Simulation summary

We ran r2SCAN+U on NaCu2O2 (space group C2/m) and found that its formation energy per atom is -1.05 eV per atom.
When WMn2Al2Si4 (space group I4/mmm) is calculated with DFT (r2SCAN), the total magnetic moment per atom is 0.00 μB/atom.
When TiTcO4 (space group Pnc2) is calculated with DFT (r2SCAN) (remark: not an altermagnet), the maximum spin polarization of the current over all directions is 0.00 %, the maximum altermagnetic splitting ΔE_max is 0.00 eV and the average AM spin splitting is 0.000 eV.
We ran r2SCAN+U on Mn2Fe2OsF15 (space group R-3c) and found that its μ_0M of the weak FM component is 0 mT.
We ran r2SCAN+U on Mg3V7Si5O20 (space group C2/m) and found that its energy above the convex hull of competing phases is 18 meV per atom.
We ran DFT (r2SCAN) on the VMn2Co3B3(3 1 1) surface (space group Pmma) and found that its work function Φ is 4.75 eV.
When ZnMnGeO4 (space group Pnma) is calculated with r2SCAN+U+rVV10, the total magnetic moment per atom is 0.00 μB/atom.
We ran DFT (r2SCAN) on TaCo4Ge4 (space group P2_1) and found that its D_calc is 9.36 g/cm3, its energy above the convex hull of competing phases is 148 meV per atom, its cohesion energy is 4.79 eV per atom and its Fermi-level density of states is 0.24 per eV per atom.
When CuNbCO5 (space group Pbca) is calculated with r2SCAN+rVV10, the D_calc is 4.77 g/cm3, the energy above the convex hull of competing phases is 73 meV per atom and the cohesion energy is 5.95 eV per atom.
We ran DFT (r2SCAN) on BaSn (space group Pm-3m) and found that its D_calc is 5.57 g/cm3, its cohesion energy is 3.27 eV per atom and its Fermi-level density of states is 0.621 per eV per atom.
When LaHf3As4 (space group P-6m2) is calculated with r2SCAN+rVV10, the volume per atom is 21.7 Å^3/atom.
We ran DFT (r2SCAN) on Fe6SiAs2 (space group P-62m) and found that its D_calc is 7.52 g/cm3, its energy above the convex hull of competing phases is 95 meV per atom, its cohesion energy is 4.32 eV per atom and its Fermi-level density of states is 0.48 per eV per atom.
We ran DFT (r2SCAN) on the Na2OsVO6(1 1 -2) surface (space group C2/m) and found that its surface energy σ is 0.89 J m⁻².
When monoclinic InSe (space group C2/m) is calculated with r2SCAN+rVV10, the volume per atom is 26.6 Å^3/atom.
We ran DFT (PBEsol) on the Co2Ni6Cu2H5(0001) surface (space group P-3m1) and found that its surface energy σ is 1.44 J m⁻².
We ran r2SCAN+rVV10 on CuGa2RhS5 (space group P1) and found that its formation energy per atom is -0.73 eV per atom.
When SbAs3Te6 (space group P2_1/m) is calculated with r2SCAN+rVV10, the K0 is 25 GPa.
We ran hybrid DFT (HSE06) on YCuTeS (space group P2_1/c) and found that its computed energy band gap is 1.15 eV.
When Ni2GaAl3O8 (space group P4_122) is calculated with DFT (r2SCAN), the computed lowest direct bandgap is 3.01 eV.
In the lab, BaMoO3 (Pm-3m) shows a formation enthalpy of -1234 kJ/mol. When BaMoO3 (space group P63/mmc) is calculated with DFT (r2SCAN), the formation energy per atom is -2.62 eV per atom.
When Nb7B2 (space group P4/m) is calculated with DFT (r2SCAN), the total magnetic moment per atom is 0.00 μB/atom.
When NbSeF2 (space group P-1) is calculated with r2SCAN+rVV10, the formation energy per atom is -2.38 eV per atom.
We ran DFT (r2SCAN) on SrNiC (space group Cmce) (remark: the magnetic order is undecided) and found that its total magnetic moment per atom is 0.00 μB/atom.
We ran DFT (r2SCAN) on Ti8Tc3Ni5 (space group Pm-3m) and found that its formation energy per atom is -0.46 eV per atom.